{"compound": "rutile SnO2", "system": "Ru dopant on a Sn site, charge +1, spin 3/2, about D2h symmetry, nucleus: Sn with 6 O at 2.06 to 2.13 Å, 3.74 Å from the atom with the most spin, mean of 4 alike", "method": "DD-PBE0 on HSE06 geometries", "remark": "the isotropic part lacks core polarization", "isotropic component of the tin-119 hyperfine tensor [MHz]": -9.40, "axial component b of the tin-119 hyperfine tensor (A∥ = A_iso + 2b) [MHz]": -1.30}